transition-state theory with Eckart tunneling on ωB97M-V//ωB97X-D3(BJ) gives the gas-phase formation of Nb(SiHCl<sub>2</sub>)I<sub>4</sub> and HI from NbI<sub>5</sub> and SiH<sub>2</sub>Cl<sub>2</sub> by silylation (remark: not checked against measurements) a log10 of the bimolecular rate constant in cm³/(molecule·s) at 100 °C (high-pressure limit) of -28.6, a log10 of the bimolecular rate constant in cm³/(molecule·s) at 200 °C (high-pressure limit) of -25.9, a log10 of the bimolecular rate constant in cm³/(molecule·s) at 300 °C (high-pressure limit) of -24.1 and a log10 of the bimolecular rate constant in cm³/(molecule·s) at 400 °C (high-pressure limit) of -22.8.

transition-state theory with Eckart tunneling on ωB97M-V//ωB97X-D3(BJ) predicts that the gas-phase ligand exchange SiF3CH3 + Al(CH3)3 → SiF2(CH3)2 + Al(CH3)2F (remark: not checked against measurements) has a log10 of the bimolecular rate constant in cm³/(molecule·s) at 100 °C (high-pressure limit) of -22.4, a log10 of the bimolecular rate constant in cm³/(molecule·s) at 200 °C (high-pressure limit) of -20.9, a log10 of the bimolecular rate constant in cm³/(molecule·s) at 300 °C (high-pressure limit) of -19.8 and a log10 of the bimolecular rate constant in cm³/(molecule·s) at 400 °C (high-pressure limit) of -19.1.

transition-state theory with Eckart tunneling on r²SCAN-D4//ωB97X-D3(BJ) (ωB97X-V for some structures) gives the gas-phase formation of MoO(SiCl<sub>3</sub>)F<sub>3</sub> and HF from MoOF<sub>4</sub> and SiHCl<sub>3</sub> by silylation (remark: not checked against measurements) a log10 of the bimolecular rate constant in cm³/(molecule·s) at 100 °C (high-pressure limit) of -40.1, a log10 of the bimolecular rate constant in cm³/(molecule·s) at 200 °C (high-pressure limit) of -34.8, a log10 of the bimolecular rate constant in cm³/(molecule·s) at 300 °C (high-pressure limit) of -31.3 and a log10 of the bimolecular rate constant in cm³/(molecule·s) at 400 °C (high-pressure limit) of -28.7.

transition-state theory with Eckart tunneling on ωB97M-V//ωB97X-D3(BJ) predicts that the gas-phase oxidative-addition pathway from Ru(CH<sub>2</sub>CHCHCH<sub>2</sub>)(CO)<sub>2</sub> + CH<sub>3</sub>OH to RuH(CH<sub>2</sub>CHCHCH<sub>2</sub>)(CH<sub>3</sub>O)(CO)<sub>2</sub> (remark: this method missed its lab check on rates; part of the path wasn't followed, so the barrier may be higher; may be far slower at low pressure) has a log10 of the bimolecular rate constant in cm³/(molecule·s) at 100 °C (high-pressure limit) of -26.8, a log10 of the bimolecular rate constant in cm³/(molecule·s) at 200 °C (high-pressure limit) of -24.3, a log10 of the bimolecular rate constant in cm³/(molecule·s) at 300 °C (high-pressure limit) of -22.7 and a log10 of the bimolecular rate constant in cm³/(molecule·s) at 400 °C (high-pressure limit) of -21.5.

transition-state theory with Eckart tunneling on ωB97M-V//ωB97X-D3(BJ) predicts that the gas-phase ligand exchange SiHCl3 + Ga(CH3)3 → SiHCl2CH3 + Ga(CH3)2Cl (remark: not checked against measurements) has a log10 of the bimolecular rate constant in cm³/(molecule·s) at 100 °C (high-pressure limit) of -28.8, a log10 of the bimolecular rate constant in cm³/(molecule·s) at 200 °C (high-pressure limit) of -25.9, a log10 of the bimolecular rate constant in cm³/(molecule·s) at 300 °C (high-pressure limit) of -24.0 and a log10 of the bimolecular rate constant in cm³/(molecule·s) at 400 °C (high-pressure limit) of -22.6.

transition-state theory with Eckart tunneling on PBE0-D3(BJ)//ωB97X-D3(BJ) predicts that the gas-phase protolysis Nb((CH3)3CN)(N(CH3)2)3 + CH3CH(CH3)OH → Nb(CH3CH(CH3)O)((CH3)3CN)(N(CH3)2)2 + HN(CH3)2 (remark: the same calculation in ωB97M-V missed its lab check on rates; overstated, as the saddle lies below the reactants) has a log10 of the bimolecular rate constant in cm³/(molecule·s) at 100 °C (high-pressure limit) of -12.5, a log10 of the bimolecular rate constant in cm³/(molecule·s) at 200 °C (high-pressure limit) of -13.3, a log10 of the bimolecular rate constant in cm³/(molecule·s) at 300 °C (high-pressure limit) of -13.8 and a log10 of the bimolecular rate constant in cm³/(molecule·s) at 400 °C (high-pressure limit) of -14.1.

transition-state theory with Eckart tunneling on r²SCAN-D4//ωB97X-D3(BJ) gives the gas-phase oxidative addition Pt(CH3)2(cod) + H2S → PtH(CH3)2(cod)(SH) (cod: 1,5-cyclooctadiene) (remark: the same calculation in ωB97M-V missed its lab check on rates; part of the path wasn't followed, so the barrier may be higher; may be far slower at low pressure) a log10 of the bimolecular rate constant in cm³/(molecule·s) at 100 °C (high-pressure limit) of -25.7, a log10 of the bimolecular rate constant in cm³/(molecule·s) at 200 °C (high-pressure limit) of -23.2, a log10 of the bimolecular rate constant in cm³/(molecule·s) at 300 °C (high-pressure limit) of -21.5 and a log10 of the bimolecular rate constant in cm³/(molecule·s) at 400 °C (high-pressure limit) of -20.3.

transition-state theory with Eckart tunneling on PW6B95-D3(BJ)//ωB97X-D3(BJ) predicts that the gas-phase insertion Si(CH3)4 + GeH2 → CH3GeH2Si(CH3)2CH3 (remark: the same calculation in ωB97M-V missed its lab check on rates; may be far slower at low pressure) has a log10 of the bimolecular rate constant in cm³/(molecule·s) at 100 °C (high-pressure limit) of -22.9, a log10 of the bimolecular rate constant in cm³/(molecule·s) at 200 °C (high-pressure limit) of -21.0, a log10 of the bimolecular rate constant in cm³/(molecule·s) at 300 °C (high-pressure limit) of -19.7 and a log10 of the bimolecular rate constant in cm³/(molecule·s) at 400 °C (high-pressure limit) of -18.8.